{"formula": "4H-SiC", "sg": "No. 186", "case": "Fe interstitial, 4H polytype, charge +1, spin 3/2, about C3v symmetry, nucleus: Si with 4 C at 1.88 to 1.90 Å, 3.87 Å from the atom with the most spin, mean of 3 alike", "xc": "hybrid DFT (HSE06)", "remark": "the isotropic part lacks core polarization", "²⁹Si A-tensor principal component of least magnitude [MHz]": -4.79, "²⁹Si principal hyperfine coupling constant (intermediate in magnitude) [MHz]": -5.08, "largest-magnitude principal value of the ²⁹Si hyperfine tensor [MHz]": -6.63}
{"formula": "Si-I", "case": "complex formed by a substitutional Sn impurity and the Fe interstitial, charge +1, spin 3/2, about C2v symmetry, nucleus: Si with 4 Si at 2.35 to 2.39 Å and 1 Fe at 2.79 Å, 2.79 Å from the atom with the most spin", "xc": "hybrid DFT (HSE06)", "remark": "the isotropic part lacks core polarization", "²⁹Si A-tensor principal component of least magnitude [MHz]": -1.96, "²⁹Si principal hyperfine coupling constant (intermediate in magnitude) [MHz]": -3.96, "largest-magnitude principal value of the ²⁹Si hyperfine tensor [MHz]": -4.63}
{"formula": "beta-Si3N4", "sg": "P63/m", "case": "B on Si's site, charge 0, spin 1/2, about Cs symmetry, nucleus: Si with 4 N at 1.72 to 1.81 Å, 1.81 Å from the atom with the most spin, mean of 2 alike", "xc": "hybrid DFT (HSE06)", "remark": "the isotropic part lacks core polarization", "²⁹Si A-tensor principal component of least magnitude [MHz]": 26.7, "²⁹Si principal hyperfine coupling constant (intermediate in magnitude) [MHz]": 27.1, "largest-magnitude principal value of the ²⁹Si hyperfine tensor [MHz]": 27.7}
{"formula": "alpha-quartz SiO2", "sg": "P3221", "case": "interstitial N, charge -2, spin 1/2, about C1 symmetry, nucleus: Si with 4 O at 1.68 to 1.76 Å and 1 N at 1.73 Å, 1.73 Å from the atom with the most spin", "xc": "hybrid DFT (HSE06)", "remark": "this charge is never the stable one; the isotropic part lacks core polarization", "²⁹Si A-tensor principal component of least magnitude [MHz]": 27.0, "²⁹Si principal hyperfine coupling constant (intermediate in magnitude) [MHz]": 36.7, "largest-magnitude principal value of the ²⁹Si hyperfine tensor [MHz]": 39.8}
{"formula": "monoclinic HfO2", "sg": "P21/c", "case": "Si on Hf's site next to interstitial N, charge 0, spin 1/2, about C1 symmetry, nucleus: Si with 4 O at 1.68 to 1.85 Å and 1 N at 1.87 Å, part of the defect, 1.87 Å from the atom with the most spin", "xc": "hybrid DFT (HSE06)", "remark": "this charge is never the stable one; the isotropic part lacks core polarization", "²⁹Si A-tensor principal component of least magnitude [MHz]": 31.5, "²⁹Si principal hyperfine coupling constant (intermediate in magnitude) [MHz]": 32.6, "largest-magnitude principal value of the ²⁹Si hyperfine tensor [MHz]": 33.9}
{"formula": "Si2N2O", "sg": "Cmc21", "case": "P on Si's site, charge 0, spin 1/2, about C1 symmetry, nucleus: Si with 1 O at 1.63 Å and 3 N at 1.71 to 1.72 Å, 2.98 Å from the atom with the most spin", "xc": "hybrid DFT (HSE06)", "remark": "this charge is never the stable one; the isotropic part lacks core polarization", "²⁹Si A-tensor principal component of least magnitude [MHz]": 2.94, "²⁹Si principal hyperfine coupling constant (intermediate in magnitude) [MHz]": 7.20, "largest-magnitude principal value of the ²⁹Si hyperfine tensor [MHz]": 7.98}